Computed values

Formula & Theory & Work of separation [J/m²] & Shortest distance across [Å] & Interface dipole [eV] \\
\hline
Fm-3m CsF(100) on Pnma BaCeO3(010) & r2SCAN+rVV10 & 1.19 & 2.41 & -0.543 \\
trigonal HfS2(0001)/cubic BeSe(110) stack, lattice match 2 & r2SCAN+rVV10 & 0.207 & 3.39 & 0.0845 \\